Computed values

r2SCAN predicts that orthorhombic AlSi₆ (Imma) has a mass per unit volume of 2.31 g/cm^3, a decomposition energy (negative if stable) of 41 meV per atom, a cohesive energy of 4.47 eV atom⁻¹ and a DOS(EF) of 0.07 per eV per atom. r2SCAN gives tetragonal ScRuSn₂ (I4/mmm) a calculated bandgap energy of 0.0 eV.